With HSE06 on r2SCAN+rVV10 geometries, we obtain for AlInSeTe$_2$ monolayer (α-In$_2$Se$_3$ type, Te-Al-Se-In-Te bottom to top) (reversed form, fourfold metal above, in the cell of the polar form with fourfold metal below) (remark: not checked against measurements) a calculated band gap of 1.9 eV. Calculations on the reaction SiH2Cl2* → SiHCl2* + H* on Ru/Si-terminated CsCl-type RuSi(110) precovered with 3.1 PF3 per nm² (0.97 nm² cell) with harmonic transition-state theory on optB88-vdW//rev-vdW-DF2 (remark: the same calculation in rev-vdW-DF2 missed its lab check on clean surfaces' barriers; it may split as it lands) yield a log10 of the forward rate coefficient in s⁻¹ at 200 °C of 11.2, a log10 of the forward rate coefficient in s⁻¹ at 300 °C of 11.6 and a log10 of the forward rate coefficient in s⁻¹ at 400 °C of 11.8. Calculations on the recoil ejection of S from the surface of bare zinc-blende ZnS(110) (kick along the outward normal to the S atom, which has 4 S-Zn bonds to the surface and lies 2.05 Å below the highest atom, 1.22 nm² cell at 0 K) with RPBE on r2SCAN geometries (remark: not checked against measurements) yield a single-point removal energy of neutral S with no geometry optimization of 6.25 eV. Calculations on Y on Al's site next to interstitial H in wurtzite AlN in P63mc (charge +1, Cs symmetry, local vibrational mode: the highest of 4, mainly a stretch of N-H) with HSE06 at r2SCAN's lattice yield a harmonic frequency of 3382 1/cm. Calculations on the band of the Si-O stretch of O bonded to Hf and Si (mixed with the symmetric Hf-O stretch of O bonded to Hf and Si; the higher in wavenumber of 2 such; one mode per cell) at the reacting site after the step O-H* + O-HfI3* → (O)2HfI2* + HI (earlier: HfI4 binds at O-H and loses I as HI) on amorphous SiO$_2$ surface model (OH coverage = 4.1 nm⁻²) (lateral cell size 1.5 nm²) with r2SCAN+rVV10 (remark: not checked against measurements; one small patch, and a learned potential made the glass; the product may have lower forms) yield an IR band intensity per simulation cell (electric field along the surface normal) of 280 km/mol. With RPBE on r2SCAN geometries, we obtain for amorphous Ti$_{42}$Si$_8$N$_{50}$ with one added P atom (inserted into the largest voids, then relaxed, average over sites) (remark: the same calculation in r2SCAN missed its lab check; a learned potential made the glass; other atoms move most in some hops; the glass settled further at some sites; single hops understate the barrier to diffusion) a minimum single-hop barrier of 1.41 eV and a solution energy at the transition state of the lowest-barrier hop (bulk P reference) of 1.35 eV. Calculations on the nearest metal to an H on metal at an O vacancy holding two H (charge 0) in amorphous In-Zn oxide (In:Zn = 1:1) with r2SCAN ΔSCF (remark: not checked against measurements; a learned potential made the glass; some sites aren't minima in HSE06; some sites include a lasting rearrangement of the glass) yield a Zn 2p binding energy minus its mean over Zn atoms in the defect-free film, highest of 5 sites where the atom in question is Zn of 0.34 eV and a 1σ width of the Zn 2p core-level shift (CLS) distribution for the 5 sites where that species is Zn of 0.22 eV. Calculations on a rearranged form of bare C54-TiSi$_2$(001), after adsorbing 7.7 O per nm² (lateral cell area of 1.57 nm²) with r2SCAN+rVV10 (remark: a rebuilt layer, which a real surface needn't reach) yield a broken backbonds per supercell of 22. Calculations on gaseous CF2=CFCH=CH2 (name: 1,1,2-trifluoro-1,3-butadiene) with binary-encounter-Bethe (BEB) theory on G0W0 levels//ωB97X-D3(BJ) (remark: not checked against measurements) yield a 70 eV total electron ionisation (EI) cross-section of 11.1 Å², a 100 eV total electron ionisation (EI) cross-section of 11.5 Å², a 200 eV total electron ionisation (EI) cross-section of 9.93 Å², a 500 eV total electron ionisation (EI) cross-section of 6.27 Å² and a 1000 eV total electron ionisation (EI) cross-section of 3.92 Å². Calculations on C$_\text{Si}$–Ti$_\text{Si}$ in beta-silicon nitride (charge -3, spin 1/2, about C1 symmetry, nucleus: Si with 4 N at 1.70 to 1.76 Å, 2.95 Å from the atom with the most spin) with PBEsol on HSE06 geometries yield a net unpaired spin inside the atomic Voronoi polyhedron of 0.002 electrons. With r²SCAN, we obtain for the Ga_As substitutional defect near the Al$_2$O$_3$/In$_{0.5}$Ga$_{0.5}$As(001) interface (cation-terminated In$_{0.5}$Ga$_{0.5}$As face) (In$_{0.5}$Ga$_{0.5}$As side of interface 1 (upper cation-terminated (001) face, against Al$_2$O$_3$), 2.6 Å deep, coordinated by 2 Ga + 2 In) (remark: one site in one model; shallow levels aren't counted; includes a wider rearrangement of the stack; its depth differs with its charge) a q(E$_F$ = E$_{VBM}$), In$_{0.5}$Ga$_{0.5}$As of 2 e and a stable charge q at the In$_{0.5}$Ga$_{0.5}$As conduction-band edge Fermi level position of 0.00 e. Calculations on perovskite SrHfO3 with 1 La for Sr and 1 Li for Sr in 8 formula units (lowest arrangement found, stress-free, space group Pm, pseudocubic axes a ≤ b ≤ c) with LDA (remark: not checked against measurements; includes local shifts around the defects) yield an average polar shift of Hf in the a direction of 0.025 angstrom, an average Hf polar off-centering along b of 0.000 angstrom, a polar displacement parallel to c averaged over hafnium sites of 0.045 angstrom and a formal-charge ionic polarization of 12.0 μC/cm². With r²SCAN, we obtain for a Ga atom (with a share of the trapped electrons; neighbours O at 1.87, 1.89 and 1.92 Å; nearest metal Zn at 2.35 Å; 3.46 Å from the defect) at interstitial H (charge -1; as a hydroxyl; nearest metals Zn at 2.6 Å, In at 2.7 Å, Ga at 3.4 Å, Ga at 3.5 Å and Zn at 3.6 Å) in amorphous InGaZnO4 of low density (5.24 g/cm³) (remark: a learned potential made the glass; metals trap two of the electrons, and in HSE06 such forms are almost never as stable as charge +1; includes a lasting rearrangement of the glass) a change in atomic-sphere s occupancy Δn$_s$ (same atom, with the defect minus without) of 0.10. Calculations on a Ga atom (bonded to 4 O and 1 H; to 4 O without the defect; 1.86 Å from the defect) at interstitial H (charge -1; as H on metal; nearest metals In at 1.9 Å, Ga at 1.9 Å, Zn at 2.6 Å, Ga at 2.8 Å and Zn at 3.1 Å) in amorphous In-Ga-Zn-O (In:Ga:Zn = 1:4:1) with r²SCAN (remark: not checked against measurements; a learned potential made the glass; usually not the lowest form at this charge; includes a lasting rearrangement of the glass; without the cell's charged background, about 0.2 eV higher per unit of positive charge; with the core hole its sign may differ) yield a ΔE$_B$(Ga 1s, initial state) with respect to the pristine-film Ga average of 0.18 eV and an initial-state Ga 1s core-level shift (CLS) from the same atom's binding energy in the pristine structure of 0.10 eV. With HSE, we obtain for interstitial O near the interfaces of the HfO$_2$/SiO$_2$ stack on Si(110) (interface 1: SiO$_2$/top Si(110) face, depth into amorphous SiO$_2$: 0.7 Å, bonded neighbors: 2 Si (charge 0), 2 Si (charge -2)) (remark: one site in one model; the defect moves or rebonds away from this site) a net spin magnetic moment in charge state 0 of 0.00 μB, a nearest-neighbour distance of the O atom (O–Si), q = 0 of 1.651 angstrom and an IAO charge on the oxygen atom (q = 0) of -0.91 e. Calculations on a freestanding Hf$_{0.5}$Zr$_{0.5}$O$_2$ membrane with (001) faces and 6 cation layers, derived from the monoclinic P21/c polymorph (Hf/Zr alternating planes, 2×1 cell, bare surfaces, 2 Sc_Hf and 1 V_O per 53 Å² cell, dopants in the surface cation layer of the face whose vacuum level was lower before doping) with r2SCAN+rVV10 (remark: not checked against measurements) yield a ⟨ECoN⟩ of Sc of 4.1, a mean scandium bond length ⟨d⟩ of 1.998 angstrom, a mean Bader charge q$_B$ of scandium of 2.04 e, a min. Sc–Sc pair distance of 3.77 angstrom, a minimum distance between Sc and the oxygen vacancy of 2.38 angstrom and an avg. bond-vector change (far from dopants) of 0.01 angstrom.